DFT results

crystal  symmetry  method  remark  result
Fr2Li3I2Br3  C2/m  SOGGA  -  hole effective mass (harmonic mean over directions) 0.970 m_0
Cd2Hg3Zn3S8  P3m1  optPBE-vdW  doubtful: the gap is so narrow that the bands may be inverted  hole effective mass (harmonic mean over directions) 0.182 m_0
LuNbO4  Cmcm  MVS  doubtful  hole effective mass (harmonic mean over directions) 2.168 m_0
LiZnAsO4  I-4  r2SCAN  -  hole effective mass (harmonic mean over directions) 3.132 m_0
Cu2CdZrS2Se2  Fmm2  PBEsol  doubtful  hole effective mass (harmonic mean over directions) 0.972 m_0
Cs4SSe  P4/mmm  PBEsol  doubtful  hole effective mass (harmonic mean over directions) 1.991 m_0
Ba2Mg2O2SeTe  P3m1  PBEsol  -  hole effective mass (harmonic mean over directions) 0.482 m_0; Voigt–Reuss–Hill shear modulus 22.40 GPa; VRH-averaged elastic modulus E 58.18 GPa; elastic constant C11 80.68 GPa; elastic constant C12 41.01 GPa
MgCdZn2Te4  I-4  SCAN  -  hole effective mass (harmonic mean over directions) 0.258 m_0